Calculations on the reaction In(HCOO)2* + F* + HCOOH(g) → In(HCOO)3* + HF(g) at a top In atom (originally bonded to 6 F) on InF3(01-12) surface (1.17 nm² cell) with ωB97M-V//r2SCAN+rVV10 (remark: not checked against measurements; a state may be metastable) yield an energy change on ligand uptake of 0.10 eV.

Calculations on an O vacancy with 2 N in place of 2 O beside it near the interface of amorphous SiO2 on amorphous InGaZnO4 (1.3 Å into the amorphous InGaZnO4 from interface 1) with hybrid DFT (HSE06) (remark: one site in one model; this method missed its lab check) yield an a_iso (14N, atom with the most spin, q = +1) of 28.1 MHz.

With ωB97M-V//ωB97X-D3(BJ), we obtain for electron-impact cracking of MoCl2Br gas to MoClBr⁺ + Cl + 2e⁻ (remark: not checked against measurements) a thermochemical threshold E_th(0 K) of 12.52 eV.

With r2SCAN + Landauer transport, we obtain for the Σ75 (7-51)[11-2] symmetric tilt grain boundary in fcc Au (remark: this method missed its lab check; may include another fault beside the boundary; a lower structure may exist; may depend on the cell's size; the boundary is a wide layer; the boundary changed form in its last relaxation) an area-normalized resistance of 0.0734 fΩ m², a mean reflection coefficient for electrons of 6.16 % and a conductance per area from the Landauer formula of 0.8400 ×10¹⁵ S/m².